Mg₂Rb₂CsCl₇ (I4/mmm) was studied in r2SCAN+rVV10, where its volume equals 27.2 Å³/atom. Within r2SCAN+rVV10, RuCuBr₆ (C2/m) is found to have a computed minimum direct band gap of 0.73 eV. Within r2SCAN, AuMg₂Ge (P4/mmm) is found to have a Re εr at 633 nm wavelength of -24 and an ε″(633 nm) of 6.1. Within r2SCAN, NiVTi₂ (P4/mmm) is found to have a modulus of elasticity in shear of 44.0 GPa, an elastic modulus of 120 GPa, a transverse contraction ratio of 0.36, a ρ of 5.93 g/cm^3, a bulk modulus B of 141 GPa and a universal anisotropy index (5G_V/GR + KV/KR − 6) of 0.69. Cr₂EuNaO₈ (I4̄m2) was studied in r2SCAN, where its electron effective mass me* along the c direction equals 18 m₀. AlGa₃Y₂ (Fmmm) was studied in r2SCAN, where its EFG tensor eigenvalue Vzz for Al equals 0.69 ×10²¹ V/m², its Al quadrupolar asymmetry parameter ηQ equals 0.13, its magnitude of e²qQ/h at the Al site equals 2.46 MHz and its highest Al NQR frequency equals 0.736 MHz. Within HSE06, C₁₄H₁₀O₂ (P1̄) is found to have a computed minimum direct band gap of 3.33 eV and a computed SOC-corrected band gap of 3.33 eV. IrNi₂Sr₂ (Immm) was studied in r2SCAN, where its ε2 at 0.5 eV excluding the intraband (Drude) term equals 38, its ε2 at 0.75 eV excluding the intraband (Drude) term equals 23, its ε2 at 1 eV excluding the intraband (Drude) term equals 22, its ε2 at 1.25 eV excluding the intraband (Drude) term equals 22, its ε2 at 1.5 eV excluding the intraband (Drude) term equals 17 and its ε2 at 2 eV excluding the intraband (Drude) term equals 15. Within r2SCAN, BiAl₂Sc₅ (I4/mcm) is found to have a modulus of elasticity in shear of 44.3 GPa, an elastic modulus of 109 GPa, a transverse contraction ratio of 0.24, a ρ of 4.52 g/cm^3, a bulk modulus B of 68.9 GPa and a universal anisotropy index (5G_V/GR + KV/KR − 6) of 1.2. Within r2SCAN, Ga₅Ni₂Sr (Immm) is found to have an ε2 at 0.5 eV excluding the intraband (Drude) term of 42, an ε2 at 0.75 eV excluding the intraband (Drude) term of 43, an ε2 at 1 eV excluding the intraband (Drude) term of 46, an ε2 at 1.25 eV excluding the intraband (Drude) term of 39, an ε2 at 1.5 eV excluding the intraband (Drude) term of 28 and an ε2 at 2 eV excluding the intraband (Drude) term of 18. FePd2Pt8 (C2/m) was studied in r2SCAN + spin-orbit coupling, where its magnetocrystalline anisotropy energy per unit volume equals 0.98 MJ/m³, its E_MAE equals 1.0 meV per magnetic atom, its μ₀H_a equals 5.6 T, its magnetic hardness parameter equals 2.53, its theoretical maximum energy product equals 39 kJ/m³ and its magnetization due to electron spin equals 0.44 T. Within r2SCAN, HfRh₂Ba₃O₉ (P3̄m1) is found to have a bulk resistivity times mean free path along the axis where the product is largest of 37.4 ×10⁻¹⁶ Ω m² and a transport spin polarization of -100 %.